Simulation summary

We ran r2SCAN+rVV10 on a shorted capacitor of wurtzite Al0.67Sc0.33N (0001) between Ti-ended TiN(111) electrodes (8 cation planes thick, ordered alloy with zigzag chains of the rarer cation, rock-salt TiN strained to fit the film, abrupt single-domain model, polarized from bottom to top, with one N vacancy in the layer of cation plane 2 from the bottom, one per 55 Å², neutral cell, planes counted from the interface that the polarization points away from) (remark: not checked against measurements; the electrode is strained by up to 5.6%) and found that its layer-averaged cation Bader charge (cation layer 1) is 2.11 e, its layer-averaged cation Bader charge (cation layer 2) is 1.99 e, its layer-averaged cation Bader charge (cation layer 3) is 2.22 e, its layer-averaged cation Bader charge (cation layer 4) is 2.22 e, its layer-averaged cation Bader charge (cation layer 5) is 2.23 e and its layer-averaged cation Bader charge (cation layer 6) is 2.23 e.